With r2SCAN meta-GGA, we obtain for a (10-10) slab of Al$_{2}$GaB$_{3}$N$_{6}$ in P31m (8.6 Å slab) an ionization potential of 5.3 eV. Calculations on a (100) slab of Na$_{4}$InBr$_{5}$ in I4/m (19.2 Å slab) with r2SCAN meta-GGA yield an ionization potential of 4.3 eV. With HISS, we obtain for a (010) slab of Rb$_{2}$HOBr in P2$_{1}$/m (8.8 Å slab) an ionization potential of 6.4 eV. Calculations on a (100) slab of ferruccite (NaBF$_{4}$) (6.8 Å slab) with r2SCAN meta-GGA yield an ionization potential of 9.9 eV. Calculations on the (100) surface of CuAl2AsSe2 in I-4m2 (3.9 Å film) with HSE12 yield an ionization potential of 5.6 eV. With r2SCAN+D4, we obtain for the (110) surface of Ga2Si2O7 in C2/m (4.8 Å film) an ionization potential of 8.2 eV. Calculations on a (110) slab of Rb$_{3}$BAs$_{2}$ in C2/c (13.0 Å slab) with HSE06 hybrid DFT yield an ionization potential of 3.0 eV. Calculations on a (001) slab of AuO in C2/c (5.1 Å slab) with mBEEF yield an ionization potential of 6.4 eV. Calculations on a (010) slab of SrTeO$_{4}$ in P2/c (6.0 Å slab) with DFT (PBEsol) yield an ionization potential of 5.7 eV. Calculations on the (100) surface of CsVSSe2 in P-1 (10.9 Å film) with r2SCAN meta-GGA yield an ionization potential of 3.8 eV. Calculations on the (010) surface of Al4GaP3As2 in Cm (7.8 Å film) with TASK yield an ionization potential of 5.9 eV. Calculations on an atomically thin sheet of InSb$_{3}$STe$_{5}$ in Cm (3L) with rVV10 (remark: doubtful) yield an ionization potential of 5.3 eV. Calculations on S$_{\mathrm{O}}$ in a sheet of Ge$_{2}$O$_{3}$ (1 out of 18) with HSE06 hybrid DFT (remark: doubtful) yield an ionization potential of 6.5 eV. With DFT (PBEsol), we obtain for a (001) slab of Ag$_{2}$TeO$_{3}$ in P2$_{1}$/c (3.6 Å slab) an ionization potential of 4.7 eV. Calculations on a (100) slab of Tl$_{2}$ZnSnSe$_{4}$ in I-42m (4.0 Å slab) with DFT (PBEsol) yield an ionization potential of 5.5 eV. With DFT-LDA, we obtain for an atomically thin sheet of Ga$_{2}$Te$_{5}$ in Cmc2$_{1}$ (2L) (remark: doubtful) an ionization potential of 5.1 eV. Calculations on an atomically thin sheet of NaAlP$_{2}$Se$_{6}$ with WC yield an ionization potential of 6.1 eV. Calculations on a (11-20) slab of Sr$_{2}$AgO$_{2}$Br in R-3m (8.0 Å slab) with WC yield an ionization potential of 3.7 eV. With r2SCAN meta-GGA, we obtain for a sheet of AlBiSe in P21/m (1 layer) an ionization potential of 4.5 eV. With DFT-LDA, we obtain for a sheet of PbZnTe2 in R3m (3 layers) (remark: doubtful) an ionization potential of 5.4 eV. Calculations on a (10-10) slab of Ca$_{2}$H$_{3}$Br in P-3m1 (10.0 Å slab) with SCAN yield an ionization potential of 3.5 eV. With DFT (PBEsol), we obtain for a thin (100)-oriented layer of ordered Cs$_{0.6}$Rb$_{0.4}$I (thickness ≈ 8 Å, indexed as {211} in the underlying cubic cell, Tl substituted for the outermost Cs) an ionization potential of 5.4 eV. Calculations on the (100) surface of Si7C in I-42m (10.3 Å film) with HSE06 hybrid DFT yield an ionization potential of 5.0 eV. With BEEF-vdW, we obtain for the (101) surface of AcZnAsO in P4/nmm (11.3 Å film) an ionization potential of 2.9 eV.